[PBEsol ΔSCF on r2SCAN+rVV10 geometries] pristine monoclinic HfO2(-111), surface Hf atom (bonded to 6 O, and to O of the adsorbate; 1.0 Å below the adsorbate-free surface's top heavy atom; one of 2 alike) beside intact adsorbed acetylacetone (enol), coverage 0.76 per nm² (remark: its lab check passed, but had no case like this; at best metastable, as a reacted form is lower; less sure for a transition metal in a compound): XPS chemical shift of Hf 4f7/2 from the substrate component = 0.04 eV
[r2SCAN ΔSCF on r2SCAN+rVV10 geometries] a-SiO2 (4.1 OH/nm²), Hf atom (bonded to 4 Br, and to 2 O of the surface) of intact adsorbed HfBr4, coverage 0.69 per nm² (remark: not checked against measurements; one small patch, and a learned potential made the glass; the surface is metastable, as it has a lower form; less sure for a transition metal in a compound): Hf 4f7/2 core-level shift with respect to Hf bound to 4 Br atoms in gaseous HfBr4 = -0.98 eV, ΔBE_initial(Hf 4f7/2) vs. Hf bonded to 4 Br in HfBr4(g) = -0.31 eV, final-state relaxation contribution to the Hf 4f7/2 chemical shift from hafnium bonded to 4 bromine atoms in the free HfBr4 molecule = -0.67 eV